We ran r2SCAN on NaSrNbVO6 (P21) and found that its largest atomic moment is 0.71 μB, its magnetisation is 0.10 T and its lead of parallel spins over the best other order is 1 meV per magnetic atom. We ran r2SCAN on ZnCu3O4 (Cm) and found that its largest atomic moment is 0.62 μB, its magnetisation is 0.03 T and its lead of parallel spins over the best other order is -48 meV per magnetic atom. We ran r2SCAN+rVV10 on VRhTe2 (P2_1/m) and found that its largest atomic moment is 2.44 μB, its magnetisation is 0.00 T, its size of the spin polarisation at Fermi level is 0.00 % and its lead of parallel spins over the best other order is -14 meV per magnetic atom. We ran PBEsol on PdVSi (Pnma) and found that its largest atomic moment is 0.80 μB, its magnetisation is 0.00 T, its size of the spin polarisation at Fermi level is 0.00 % and its lead of parallel spins over the best other order is -7 meV per magnetic atom. When CuMnBO3 (P1) is calculated with r2SCAN+U, the largest atomic moment is 4.03 μB, the magnetisation is 0.00 T and the lead of parallel spins over the best other order is -28 meV per magnetic atom. When IrRu2O7 (P2_1/c) is calculated with r2SCAN+rVV10, the largest atomic moment is 0.54 μB, the magnetisation is 0.00 T, the size of the spin polarisation at Fermi level is 0.00 % and the lead of parallel spins over the best other order is -9 meV per magnetic atom. We ran r2SCAN+rVV10 on WRu2O7 (Pc) and found that its largest atomic moment is 0.80 μB, its magnetisation is 0.00 T and its size of the spin polarisation at Fermi level is 0.00 %. Experimentally, MnCo2Si (Fm-3m) has a saturation magnetisation of 1.282 T (bulk). Experimentally, MnCo2Si (Heusler, Fm-3m) has an ordered moment of 3.57 μB (for Mn). We ran r2SCAN on MnCo2Si (Cmcm) and found that its largest atomic moment is 3.14 μB, its magnetisation is 1.33 T, its size of the spin polarisation at Fermi level is 99 % and its lead of parallel spins over the best other order is 110 meV per magnetic atom. We ran r2SCAN on Ga3ZnCo3 (Pmma) and found that its largest atomic moment is 1.01 μB, its magnetisation is 0.00 T and its size of the spin polarisation at Fermi level is 0.00 %. When Sn5CoLi2 (C2) is calculated with r2SCAN, the largest atomic moment is 1.33 μB, the magnetisation is 0.00 T and the size of the spin polarisation at Fermi level is 0.00 %. We ran r2SCAN on Co12Pt4N3 (I4/mmm) and found that its largest atomic moment is 2.05 μB, its magnetisation is 1.26 T, its size of the spin polarisation at Fermi level is 79 % and its lead of parallel spins over the best other order is 38 meV per magnetic atom. When Mg3V2O5 (R-3m) is calculated with r2SCAN+U, the largest atomic moment is 2.18 μB, the magnetisation is 0.00 T and the lead of parallel spins over the best other order is -266 meV per magnetic atom. When NbGaCoS4 (Pc) is calculated with r2SCAN+rVV10, the largest atomic moment is 2.11 μB, the magnetisation is 0.00 T and the lead of parallel spins over the best other order is -111 meV per magnetic atom. We ran r2SCAN on LiMnOs3 (P-3m1) and found that its largest atomic moment is 3.74 μB, its magnetisation is 0.00 T, its size of the spin polarisation at Fermi level is 0.00 % and its lead of parallel spins over the best other order is -206 meV per magnetic atom. When Nb2FeO7 (P-1) is calculated with r2SCAN+U+rVV10, the largest atomic moment is 3.98 μB and the lead of parallel spins over the best other order is -24 meV per magnetic atom. When TiAu2Cu2O4 (R-3m) is calculated with r2SCAN+U (remark: the magnetic order is undecided), the largest atomic moment is 0.30 μB, the magnetisation is 0.00 T, the size of the spin polarisation at Fermi level is 0.00 % and the lead of parallel spins over the best other order is -1 meV per magnetic atom.